Calculated properties

At the r2SCAN meta-GGA level, CoRuS4 (P21/c, #14) shows a shear modulus of 99.3 GPa, a Young's modulus of 241 GPa, a Poisson ratio of 0.22, a density of 5.47 g/cm³, a hydrostatic bulk modulus of 141 GPa and a universal anisotropy index of 0.36. According to r2SCAN meta-GGA, silicon dioxide (SiO2) (R-3, #148) has a shear modulus of 13.2 GPa, a Young's modulus of 28.8 GPa, a Poisson ratio of 0.09, a density of 1.86 g/cm³, a hydrostatic bulk modulus of 6.8 GPa and a universal anisotropy index of 4.8. In experiments on SiO2 (amorphous), the shear modulus is 30 GPa (288 K, fibre) and the Poisson's ratio is 0.17. In experiments on SiO2 (amorphous, fused quartz glass), the density is 2.2 g/cm³ (293 K). In experiments on SiO2 (amorphous, fused quartz), the bulk modulus is 36.5 GPa. In experiments on SiO2 (amorphous, vitreous silica), the Young's modulus is 72 GPa. According to r2SCAN meta-GGA, Ta3AlC2 MAX phase has a shear modulus of 170 GPa, a Young's modulus of 413 GPa, a Poisson ratio of 0.21, a density of 12.4 g/cm³, a hydrostatic bulk modulus of 238 GPa and a universal anisotropy index of 0.05. Experiment gives Ta3AlC2 (P63/mmc) a density of 12.2 g/cm³ (theoretical density from lattice parameters). According to r²SCAN+rVV10, C7H8O2S (P-1, #2) has a shear modulus of 7.5 GPa, a Young's modulus of 19.2 GPa, a Poisson ratio of 0.27, a density of 1.54 g/cm³, a hydrostatic bulk modulus of 13.2 GPa and a universal anisotropy index of 3.6. According to r2SCAN meta-GGA, HfNiRuZn (Pmmm, #47) has a shear modulus of 77.5 GPa, a Young's modulus of 204 GPa, a Poisson ratio of 0.32, a density of 11.7 g/cm³, a hydrostatic bulk modulus of 185 GPa and a universal anisotropy index of 0.82. According to r2SCAN meta-GGA, SrLa7Cu3ZnO16 (P1, #1) has a shear modulus of 66.5 GPa, a Young's modulus of 171 GPa, a Poisson ratio of 0.29, a density of 6.89 g/cm³, a hydrostatic bulk modulus of 130 GPa and a universal anisotropy index of 0.30. At the r2SCAN meta-GGA level, Pt12Zn3Al (P4/mmm) shows a shear modulus of 81.9 GPa, a Young's modulus of 221 GPa, a Poisson ratio of 0.35, a density of 18 g/cm³, a hydrostatic bulk modulus of 239 GPa and a universal anisotropy index of 0.58. At the r2SCAN meta-GGA level, Sr2PtAuP2 (P-6m2, #187) shows a shear modulus of 41.1 GPa, a Young's modulus of 105 GPa, a Poisson ratio of 0.28, a density of 7.72 g/cm³, a hydrostatic bulk modulus of 77.2 GPa and a universal anisotropy index of 0.36. According to r²SCAN+U, Ni2PtF8 (C2/m, #12) has a shear modulus of 32.1 GPa, a Young's modulus of 85.4 GPa, a Poisson ratio of 0.33, a density of 5.95 g/cm³, a hydrostatic bulk modulus of 84.8 GPa and a universal anisotropy index of 1.4. At the r2SCAN meta-GGA level, Sc2MgPd2 (P4/mbm, #127) shows a shear modulus of 17.2 GPa, a Young's modulus of 48.8 GPa, a Poisson ratio of 0.41, a density of 5.67 g/cm³, a hydrostatic bulk modulus of 95.0 GPa and a universal anisotropy index of 8.7. According to r2SCAN meta-GGA, Sr2Zn5Al3 (P-4m2) has a shear modulus of 29.2 GPa, a Young's modulus of 74.8 GPa, a Poisson ratio of 0.28, a density of 4.67 g/cm³, a hydrostatic bulk modulus of 56.8 GPa and a universal anisotropy index of 0.47. At the r2SCAN meta-GGA level, Ce2Co3Ge5 (Ibam) shows a shear modulus of 67.5 GPa, a Young's modulus of 167 GPa, a Poisson ratio of 0.24, a density of 8.14 g/cm³, a hydrostatic bulk modulus of 107 GPa and a universal anisotropy index of 0.20.